Computed values

DFT-PBE run on HfSiCSn in P3m1, keeping the GeSiCSn lattice finished: mean distance to the nearest neighbour = 2.166 Å, mean distance from the Hf site to its first shell of neighbours = 2.465 Å
DFT-PBE run on HfZr₃O₈ in P4̄m2, (001) in-plane biaxial strain of -1.5% finished: strain normal to the (001) plane = 0.702 %
DFT-PBE run on L12 PtNi₃ in Pm3̄m, external pressure of 2 GPa finished: net magnetic moment = 0.6 μB per atom [observed: PtNi3 (Cu3Au type (L1_2), ordered, Pm-3m) at ambient pressure: saturation moment per atom = 0.38 μB (annealed, ordered; extrapolated to 0 K)]
PET-MAD-S 1.6 (machine-learned potential) run on CsCdF₂I in Pmmm finished: volume = 27 Å³ per atom
DFT-r2SCAN run on PdHg in P4/mmm, keeping the PdZn lattice finished: theoretical band gap = 0.0 eV
SevenNet-0 (machine-learned potential) run on HfTi₂Nb₃N₆ in C2/m, uniaxially strained by +2% along [001] finished: energy relative to the unstrained cell = 2.577 meV/atom, uniaxial stress, positive in tension = 3.928 GPa
DFT-PBEsol run on GaAlPSb in Pmm2 (remark: without LO-TO splitting) finished: highest zone-center phonon frequency = 396 cm⁻¹
GW (G0W0 from PBE) run on Sc3AlN4 in Cmmm finished: theoretical band gap = 1.2 eV
DFT-PBE run on Ba₃Fe₄Ge₁₆ in I4/mmm finished: lattice constant a = 6.445 Å, lattice constant c = 22.43 Å
DFT-PBE run on TaW₆ in I4/mmm finished: lowest optical phonon at the zone centre (negative if imaginary) = 78.66 cm⁻¹
DFT-PBEsol run on Zn₃SSe₂ in P3m1 (remark: without LO-TO splitting) finished: highest zone-center phonon frequency = 311 cm⁻¹
DFT-HSE06 run on ScBa2BiO6 in P4/mmm finished: theoretical smallest direct gap = 0.586 eV